PBE0-D3(BJ)//ωB97X-D3(BJ) predicts that gaseous Si(OH)(OtBu) (name: (tert-butoxo)(hydroxo)silicon) (remark: not checked against measurements) has a vertical ionisation energy (VIE) of 8.90 eV and an adiabatic ionization energy of 8.24 eV.